First-principles data

formula	case	method	remark	E_t − E_V (-1/-2, ML MoS2) [eV]
O_i near the a-Al2O3/1L-MoS2 interface	5.5 Å into the amorphous Al2O3 from interface 1, bonded to 2 Al + 1 O at charge +1, bonded to 3 Al at charge -2	TASK	one site in one model; a metastable level in HSE06; the glass itself may hold the carrier; not converged with the cell's size; its depth differs with its charge; the same calculation in HSE06 missed its lab check	0.62